Simulation summary

We ran DFT-PBEsol on HfZr7Pt2Cu2 (Cm) and found that its calculated bandgap is 0.0 eV. When Ag1 Al1 Li1 Sc1 Se4 (I$\bar{4}$) is calculated with DFT-PBEsol, the harmonic mean of the directional hole effective masses is 2.328 mₑ, the G$_{VRH}$ is 10.38 GPa, the VRH Young's modulus is 28.90 GPa, the elastic tensor component C$_{11}$ is 53.94 GPa, the elastic tensor component C$_{12}$ is 42.37 GPa and the elastic tensor component C$_{13}$ is 39.14 GPa. When the C2 Ge1 S1 Zr4(11$\bar{2}$0) surface (P$\bar{6}$m2) (t$_{film}$ = 6.7 Å) is calculated with DFT-PBEsol, the density of states N(E) averaged over approximately E$_F$ ± 0.2 eV is 0.610 states/eV per atom. We ran DFT-HSE06 on neutral antisite vanadium on the W sublattice (site 2 of 2) in N5 V2 W3 (P$\bar{6}$m2) (40-site supercell, all Δμ = 0 relative to the elemental phases) (remark: doubtful: it includes the strain energy of another functional's geometry) and found that its E$_{form}$ is -2.9 eV. We ran DFT-HSE06 on the point defect v$_\text{Ga}^{0}$ in Ga1 Mg1 Zn1 (C2/m) (24-site supercell, all Δμ = 0 relative to the elemental phases) (remark: doubtful: it includes the strain energy of another functional's geometry) and found that its E$_{form}$ is 0.2 eV. We ran DFT-PBEsol on a neutral Ta-on-Mo antisite in Ta7Mo (P-1) (32-atom cell, Ta-rich) and found that its E$_{form}$ is 0.1 eV. We ran r2SCAN+SOC on the point defect Ti$_\text{V}$ in Mn1 Mo1 V2 (Fm$\bar{3}$m) (6.25% Ti-doped) and found that its density of states N(E) averaged over approximately E$_F$ ± 0.4 eV is 0.638 states/eV per atom. When a nanosheet of CdI2-type VBr$_2$ (P$\bar{3}$m1) (4-layer stack) is calculated with HSE06+D3 (remark: not the ground state), the largest atomic spin magnetic moment is 2.697 Bohr magnetons. When a neutral Zn vacancy (next to 1 Ta, 5 Zn and 8 Zr) in Zr5TaZn4 (P4/mmm) (40-atom cell) is calculated with r2SCAN+D3(BJ)-ATM, the density of states N(E) averaged over approximately E$_F$ ± 0.4 eV is 0.751 states/eV per atom. When the Co2 Pt1 W1(100) surface (I$\bar{4}$m2) (t$_{film}$ = 3.7 Å) is calculated with r2SCAN+rVV10, the density of states N(E) averaged over approximately E$_F$ ± 0.2 eV is 0.569 states/eV per atom, the degree of spin polarisation around E$_F$ is 22.77 % and the largest atomic spin magnetic moment is 1.942 Bohr magnetons. When the point defect Hf$_\text{Sc}^{0}$ in Hf1 Sc2 Zn6 (P6/mmm) (simulation box of 27 atoms) is calculated with AM05, the density of states N(E) averaged over approximately E$_F$ ± 0.4 eV is 0.677 states/eV per atom. We ran B3LYP on the point defect Cl$_\text{F}$ (site 3 of 4) in F4 Na1 V1 (P2$_1$/c) (1-in-32 replacement) (remark: doubtful) and found that its calculated largest gap near E$_F$ is 3.209 eV. When Mg1 Ni2 Zr1 (P4/mmm) is calculated with optPBE-vdW, the density of states N(E) averaged over approximately E$_F$ ± 0.4 eV is 0.757 states/eV per atom. When the Fe3 Mn1(110) surface (P4/mmm) (t$_{film}$ = 5.9 Å) is calculated with DFT-r2SCAN (remark: doubtful: the cells may be in different spin or electronic states, so their differences needn't come from the stated change), the workfunction is 4.8 eV. We ran HSEsol on Pd1 Ti3 (Pm$\bar{3}$n) and found that its density of states N(E) averaged over approximately E$_F$ ± 0.4 eV is 0.853 states/eV per atom. When the point defect Mg$_\text{Zn}^{0}$ in a sheet of Bi1 Mg1 Zn1 (24-site supercell, all Δμ = 0 relative to the elemental phases) is calculated with DFT-PBEsol, the E$_{form}$ is -0.1 eV. When the Pb3 S3 Se2 Sn2(110) surface (I4mm) (t$_{film}$ = 11.8 Å) is calculated with WC, the E$_{vac}$ − E$_{CBM}$ is 3.3 eV. We ran optB88-vdW on the point defect Hf$_\text{Ta}$ in Si1 Ta2 (I4/mcm) (1-in-16 replacement) (remark: doubtful: it includes the strain energy of another functional's geometry) and found that its ΔE$_{sub}$ is -0.3 eV. When the Ge2 La3 Ni2(010) surface (Immm) (t$_{film}$ = 8.6 Å) is calculated with DFT (LDA) (remark: doubtful: it includes the strain energy of another functional's geometry), the surface energy per unit area is 1.2 J/m². When Mo1 S3 Se3 Sn1 W1 (Cm) is calculated with r2SCAN+D3(BJ), the cell volume per atom is 21 Å³/atom. When the point defect S$_\text{Se}$ (5-fold site) in Cu1 Lu1 Se3 Sr1 (Cmcm) (1-in-18 replacement) is calculated with r2SCAN+D3(BJ)-ATM, the ΔE$_{sub}$ is -0.4 eV. When Al1 Bi1 S2 (P2/c) is calculated with PET-OMat-S (machine-learned potential), the enthalpy of formation is -0.7 eV atom⁻¹. We ran SCAN+rVV10 on TbIr2B2 (Fddd) (remark: doubtful: it includes the strain energy of another functional's geometry) and found that its enthalpy of formation is -0.8 eV atom⁻¹. When the point defect Sb$_\text{Mo}$ in La2 Mo1 O5 (I4/m) (1-in-4 replacement) is calculated with vdW-DF-cx (remark: doubtful: it includes the strain energy of another functional's geometry), the ΔE$_{sub}$ is 2.8 eV. We ran DFT-HSE06 on the (100) surface of ZrMn2B2 (I4/mmm) (10.1 Å film) and found that its calculated bandgap is 0.0 eV. We ran DFT-r2SCAN on Cs1 Te2 Ti1 (C2/c) and found that its a is 8.326 Å, its b is 13.77 Å and its c-axis length is 6.483 Å. We ran OFR2 on Ta substituting for Zr in Zr2FePd9 (P4/mmm) (1 in 4) and found that its density of states N(E) averaged over approximately E$_F$ ± 0.4 eV is 0.401 states/eV per atom, its degree of spin polarisation around E$_F$ is -36.39 %, its total spin magnetic moment of the cell is 8.716 Bohr magnetons and its largest atomic spin magnetic moment is 3.436 Bohr magnetons. We ran PET-OMat-S (machine-learned potential) on the point defect v$_\text{Fe}^{0}$ in Co1 Fe1 Sb2 Ti2 (P$\bar{4}$m2) (24-site supercell, all Δμ = 0 relative to the elemental phases) and found that its E$_{form}$ is 0.7 eV. We ran HLE17 on the point defect Sn$_\text{Se}$ in rock-salt MgSe (1-in-27 replacement) and found that its total spin magnetic moment of the cell is 1.988 Bohr magnetons and its largest atomic spin magnetic moment is 0.666 Bohr magnetons. We ran PET-OMAD-S (machine-learned potential) on Ta2Nb3Mo (Amm2) and found that its enthalpy of formation is 0.0 eV atom⁻¹. We ran BLYP on Pt3In (I4/mmm) (remark: doubtful: it includes the strain energy of another functional's geometry) and found that its enthalpy of formation is -0.2 eV atom⁻¹. When the point defect C$_\text{O}$ (4-fold site) in antiferrodistortive SrTiO$_3$ (1-in-24 replacement) is calculated with DFT-HSE06, the ΔE$_{sub}$ is 8.6 eV.